Calculated properties

[r²SCAN+rVV10] orthorhombic perovskite-type LaGaO3(120) covered by Cu(111): interfacial distance = 1.61 Å
[r²SCAN+rVV10] ZrO2(111) (baddeleyite type) covered by Fe(110): interfacial distance = 1.34 Å
[r²SCAN+rVV10] Cr(110) on SrF2(111) (fluorite structure): interfacial distance = 1.69 Å
[r²SCAN+rVV10] matlockite-type LaOBr(001) covered by Au(001): interfacial distance = 2.98 Å
[r²SCAN+rVV10] lithiophosphate-type Li3PO4(110) covered by Pb(111): interfacial distance = 2.94 Å
[r²SCAN+rVV10] CuPd(110) on B2O3(01−11) (trigonal boria structure): interfacial distance = 2.06 Å
[r²SCAN+rVV10] Sr-terminated orthorhombic perovskite-type SrZrO3(010) covered by Ag(001): interfacial distance = 2.64 Å
[r²SCAN+rVV10] CuAu(101) on Mo2C(101) (ζ-Fe2N structure): interfacial distance = 1.93 Å